Computed values

According to r2SCAN with spin-orbit coupling, Cu2GaAlSe4 (#82) has a CB-edge spin splitting Δc from r2SCAN of 0.000 meV, a Rashba parameter at the conduction band minimum (r2SCAN) of 0.04 eV Å and a ΔE_valley (VBM, r2SCAN) of 0.000 meV.
At the r2SCAN with spin-orbit coupling level, ordered AlAs0.25P0.75 (#6) shows a CB-edge spin splitting Δc from r2SCAN of 0.000 meV, a Rashba parameter at the conduction band minimum (r2SCAN) of 0.03 eV Å and a ΔE_valley (VBM, r2SCAN) of 0.000 meV.
At the r2SCAN with spin-orbit coupling level, LiAgGa2Te4 (#82) shows a CB-edge spin splitting Δc from r2SCAN of 0.000 meV, a Rashba parameter at the conduction band minimum (r2SCAN) of 0.02 eV Å and a ΔE_valley (VBM, r2SCAN) of 0.000 meV.
According to r2SCAN with spin-orbit coupling, LiAgIn2Te4 (#82) has a CB-edge spin splitting Δc from r2SCAN of 0.000 meV, a Rashba parameter at the conduction band minimum (r2SCAN) of 0.05 eV Å and a ΔE_valley (VBM, r2SCAN) of 0.000 meV.